[transition-state theory on r²SCAN+rVV10] clean (0001) surface of ruthenium, reaction RuO4 → RuO3* + O* at a full inhibitor layer of benzenethiol (bound by PhSH → C6H5S* + ½ H2; 1.9 per nm²), less one molecule per cell,, surface cell area 1.57 nm², p = 10 Pa (remark: not checked against measurements; from a constrained structure, not a true saddle; with estimated vibrations): log10 of the net rate per site in s⁻¹, ignoring competing reactions (150 °C) = 4.3, log10 of the net rate per site in s⁻¹, ignoring competing reactions (250 °C) = 4.3, log10 of the net rate per site in s⁻¹, ignoring competing reactions (350 °C) = 4.2
[transition-state theory on HSE06-D3(BJ)//r²SCAN+rVV10] hydroxylated SiO2(101) in the α-cristobalite phase with 4.9 single (Q³) silanol sites per nm², reaction O-H* + HfCl4 → O-HfCl3* + HCl at a full inhibitor layer of (dimethylamino)trimethylsilane (bound by SiMe3(NMe2) + H* → SiC3H9* + C2H7N; 2.5 per nm²), less one molecule per cell,, surface cell area 1.63 nm², p = 10 Pa (remark: not checked against measurements; from a constrained structure, not a true saddle; with estimated vibrations): log10 of the net rate per site in s⁻¹, ignoring competing reactions (150 °C) = 4.1, log10 of the net rate per site in s⁻¹, ignoring competing reactions (250 °C) = 3.9, log10 of the net rate per site in s⁻¹, ignoring competing reactions (350 °C) = 3.4
[transition-state theory on r²SCAN+rVV10] bare Cu(111), reaction Ru(tmm)(CO)3 → Ru(tmm)(CO)2* + CO* (Ru(tmm)(CO)3 = tricarbonyl(trimethylenemethane)ruthenium) at a full inhibitor layer of butyltrihydroxysilane (bound by Si(nBu)(OH)3 → SiC4H11O3* + ½ H2; 5.4 per nm²), 1.48 nm² cell, gas at 10 Pa (remark: not checked against measurements; a surface atom is drawn up, over an unknown barrier; from a constrained structure, not a true saddle; its electronic state is in doubt; the final products' energy is unknown; the reference layer relaxed to a lower form; with estimated vibrations): log10 of the net rate per site in s⁻¹, ignoring competing reactions (150 °C) = -42.1, log10 of the net rate per site in s⁻¹, ignoring competing reactions (250 °C) = -34.3, log10 of the net rate per site in s⁻¹, ignoring competing reactions (350 °C) = -28.9
[transition-state theory on optB88-vdW//r²SCAN+rVV10] bare TiN(100) slab, reaction Ru(EtCp)(NC4H4) → C11H12NRu* + H* (by C-H scission, on the surface's metal atoms; Ru(EtCp)(NC4H4) = (ethylcyclopentadienyl)(pyrrolyl)ruthenium) at a full inhibitor layer of butanethiol (bound by BuSH → C4H9S* + ½ H2; 5.6 per nm²), surface cell area 1.78 nm², p = 10 Pa (remark: not checked against measurements; a structure isn't fully relaxed; from a constrained structure, not a true saddle; its electronic state is in doubt; the final products' energy is unknown; the inhibitors move aside, over an unknown barrier; the reference layer relaxed to a lower form; with estimated vibrations): log10 of the net rate per site in s⁻¹, ignoring competing reactions (150 °C) = -68.7, log10 of the net rate per site in s⁻¹, ignoring competing reactions (250 °C) = -55.8, log10 of the net rate per site in s⁻¹, ignoring competing reactions (350 °C) = -46.9
[transition-state theory on r²SCAN+rVV10] Mo(110), with half a layer of O in threefold hollows (2×1), reaction [C4H9S]* + Hf(NMe2)4 → NMe2* + [C4H9S]Hf(NMe2)3 (Hf(NMe2)4 = tetrakis(dimethylamido)hafnium) at a full inhibitor layer of butanethiol (bound by BuSH → C4H9S* + ½ H2; 5.0 per nm²), 1.82 nm² cell, gas at 10 Pa (remark: not checked against measurements; from a constrained structure, not a true saddle; the final products' energy is unknown; with estimated vibrations): log10 of the net rate per site in s⁻¹, ignoring competing reactions (150 °C) = -44.5, log10 of the net rate per site in s⁻¹, ignoring competing reactions (250 °C) = -37.4, log10 of the net rate per site in s⁻¹, ignoring competing reactions (350 °C) = -32.6
[transition-state theory on optB88-vdW//r²SCAN+rVV10] amorphous HfO2 film surface with an areal OH density of 6.7/nm², reaction Hf(NMe2)4 → HfC8H24N4(H)* (in which the surface's O-H bond parts, with what it took from the surface in brackets; Hf(NMe2)4 = tetrakis(dimethylamido)hafnium) at a full inhibitor layer of 1-octanethiol (bound by OctSH + OH* → C8H17S* + H2O; 4.2 per nm²), surface cell area 1.19 nm², p = 10 Pa (remark: not checked against measurements; from a constrained structure, not a true saddle; one patch of a glass that a learned potential made; the final products' energy is unknown; with estimated vibrations): log10 of the net rate per site in s⁻¹, ignoring competing reactions (150 °C) = -43.9, log10 of the net rate per site in s⁻¹, ignoring competing reactions (250 °C) = -36.6, log10 of the net rate per site in s⁻¹, ignoring competing reactions (350 °C) = -31.6
[transition-state theory on r²SCAN+rVV10] bare W(110), reaction [C5H15N2Si]* + Hf(NMe2)4 → NMe2* + [C5H15N2Si]Hf(NMe2)3* (Hf(NMe2)4 = tetrakis(dimethylamido)hafnium) at a full inhibitor layer of tris(dimethylamino)(methyl)silane (bound by SiMe(NMe2)3 → SiC5H15N2* + C2H6N*; 1.3 per nm²), 1.48 nm² cell, gas at 10 Pa (remark: not checked against measurements; from a constrained structure, not a true saddle; the final products' energy is unknown; with estimated vibrations): log10 of the net rate per site in s⁻¹, ignoring competing reactions (150 °C) = -39.6, log10 of the net rate per site in s⁻¹, ignoring competing reactions (250 °C) = -33.4, log10 of the net rate per site in s⁻¹, ignoring competing reactions (350 °C) = -29.1
[transition-state theory on rev-vdW-DF2//r²SCAN+rVV10] amorphous Al2O3 with 7.2 F per nm², reaction F* + HfCl4 → Cl* + HfFCl3, 1.11 nm² cell, gas at 10 Pa (remark: this method missed its lab check on sticking probabilities; a higher saddle may lie on the way; a lower path may exist; includes a rearrangement of the surface; one patch of a glass that a learned potential made; other bonds change too; the product can fall back, so it assumes a further step that takes 1 s; the saddle may be that of another motion; the slab has a lower form): log10 of the net rate per site in s⁻¹, ignoring competing reactions (150 °C) = 3.9, log10 of the net rate per site in s⁻¹, ignoring competing reactions (250 °C) = 3.4, log10 of the net rate per site in s⁻¹, ignoring competing reactions (350 °C) = 2.8, log10 of the net rate per site in s⁻¹, ignoring competing reactions (450 °C) = 2.4
[transition-state theory on HSE06-D3(BJ)//r²SCAN+rVV10] Si0.5Ge0.5(100) with Si–Ge dimers each carrying OH on the Si and H on the Ge, the OH alternating sides along the row, reaction O-H* + MoF6 → O-MoF5* + HF, surface cell area 1.22 nm², p = 10 Pa (remark: r2SCAN+rVV10 missed its lab check on sticking probabilities; an electron probably moves on adsorption; its electronic state is in doubt; one random arrangement of the alloy): log10 of the net rate per site in s⁻¹, ignoring competing reactions (150 °C) = 3.7, log10 of the net rate per site in s⁻¹, ignoring competing reactions (250 °C) = 3.3, log10 of the net rate per site in s⁻¹, ignoring competing reactions (350 °C) = 2.7, log10 of the net rate per site in s⁻¹, ignoring competing reactions (450 °C) = 2.3
[transition-state theory on HSE06-D3(BJ)//r²SCAN+rVV10] amorphous Si3N4 with 4.3 NH2 and 4.3 NH per nm², carrying the product of RuCpEt(CO)2 → RuC9H10O2* (with new covalent bonds), reaction Ru(C5H5)Et(CO)2* + H2 → RuHEt(CO)2* + CpH, surface cell area 1.16 nm², p = 10 Pa (remark: not checked against measurements; its edge-sharing tetrahedra may be unusually reactive; one patch of a glass that a learned potential made; the reference surface relaxed to a lower form; the slab has a lower form): log10 of the net rate per site in s⁻¹, ignoring competing reactions (150 °C) = -17.1, log10 of the net rate per site in s⁻¹, ignoring competing reactions (250 °C) = -13.2, log10 of the net rate per site in s⁻¹, ignoring competing reactions (350 °C) = -10.6, log10 of the net rate per site in s⁻¹, ignoring competing reactions (450 °C) = -8.7
[transition-state theory on HSE06-D3(BJ)//r²SCAN+rVV10] amorphous MoO3 with 4.1 OH per nm² (a model of molybdenum's native oxide), reaction Ru(EtCp)2 → C14H17Ru* + H* (by C-H scission; Ru(EtCp)2 = bis(ethylcyclopentadienyl)ruthenium) at a full inhibitor layer of aniline (bound by aniline + OH* → C6H6N* + H2O; 2.7 per nm²), less one molecule per cell,, 1.46 nm² cell, gas at 10 Pa (remark: not checked against measurements; a structure isn't fully relaxed; from a constrained structure, not a true saddle; one patch of a glass that a learned potential made; the product can fall back, so it assumes a further step that takes 1 s; with estimated vibrations): log10 of the net rate per site in s⁻¹, ignoring competing reactions (150 °C) = -11.2, log10 of the net rate per site in s⁻¹, ignoring competing reactions (250 °C) = -11.7, log10 of the net rate per site in s⁻¹, ignoring competing reactions (350 °C) = -12.1
[transition-state theory on r²SCAN+rVV10] Si(100)-2×1 fully covered by H–Si–Si–NH2 dimers with the same orientation along the row, reaction [C4H9S]* + MoCl5 → Cl* + [C4H9S]MoCl4 at a full inhibitor layer of butanethiol (bound by BuSH + NH2* → C4H9S* + NH3; 3.4 per nm²), surface cell area 1.18 nm², p = 10 Pa (remark: not checked against measurements; with estimated vibrations): log10 of the net rate per site in s⁻¹, ignoring competing reactions (250 °C) = -7.6, log10 of the net rate per site in s⁻¹, ignoring competing reactions (400 °C) = -6.4, log10 of the net rate per site in s⁻¹, ignoring competing reactions (550 °C) = -5.6
[transition-state theory on optB88-vdW//r²SCAN+rVV10] hydroxylated hexagonal La2O3(0001), with 10.0 OH per nm², reaction Ru(tmm)(CO)3 → Ru(tmm)(CO)2* + CO (Ru(tmm)(CO)3 = tricarbonyl(trimethylenemethane)ruthenium), 1.20 nm² cell, gas at 10 Pa (remark: r2SCAN+rVV10 missed its lab check on sticking probabilities; a lower path may exist; includes a rearrangement of the surface; other bonds change too; the slab has a lower form; the surface has many forms, and lower ones may exist; with estimated vibrations): log10 of the net rate per site in s⁻¹, ignoring competing reactions (150 °C) = -9.8, log10 of the net rate per site in s⁻¹, ignoring competing reactions (250 °C) = -8.2, log10 of the net rate per site in s⁻¹, ignoring competing reactions (350 °C) = -7.0, log10 of the net rate per site in s⁻¹, ignoring competing reactions (450 °C) = -6.2
[transition-state theory on optB88-vdW//r²SCAN+rVV10] hydroxylated monoclinic ZrO2(-111), with 4.5 bridging OH per nm², reaction Mo(cht)(CO)3 → Mo(cht)(CO)2* + CO (Mo(cht)(CO)3 = tricarbonyl(cycloheptatriene)molybdenum), 1.33 nm² cell, gas at 10 Pa (remark: r2SCAN+rVV10 missed its lab check on sticking probabilities; a lower, reacted state exists; includes a rearrangement of the surface; the saddle may be that of another motion; with estimated vibrations): log10 of the net rate per site in s⁻¹, ignoring competing reactions (150 °C) = -11.8, log10 of the net rate per site in s⁻¹, ignoring competing reactions (250 °C) = -9.9, log10 of the net rate per site in s⁻¹, ignoring competing reactions (350 °C) = -8.6, log10 of the net rate per site in s⁻¹, ignoring competing reactions (450 °C) = -7.7